Simulation summary

Ti (P63/mmc), vacancy-mediated Ni diffusion, on the Ti sublattice, in a pair with one Ti vacancy
functional: r2SCAN
magnetic moment of Ni (in the lowest state): 0.06 μB
relaxation volume (in the lowest state): -14.2 Å³
shortest Ni-Ti distance (in the lowest state): 2.67 Å